Calculated properties

DFT (r2SCAN) gives an O atom (bonded to 2 Ga and 1 Zn; 3.17 Å from the defect) at an O vacancy holding two H (charge +2; as one H on metal and a hydroxyl; the missing O was bonded to 1 In, 1 Ga and 1 Zn; nearest metals Ga at 1.8 Å, In at 2.1 Å, Zn at 2.6 Å, Ga at 3.1 Å and Zn at 3.8 Å) in amorphous InGaZnO4 of low density (4.75 g/cm³) (remark: such values missed their lab check; a learned potential made the glass) a ¹⁷O C_Q of 4.85 MHz and a quadrupolar asymmetry parameter ηQ of 0.36.